## Sr2Pb2Ge2Sb3As in Cm, #8
r2SCAN results
mean interatomic distance between germanium and its 6 nearest neighbouring atoms: 3.095 Å
mean interatomic distance between lead and its 6 nearest neighbouring atoms: 3.204 Å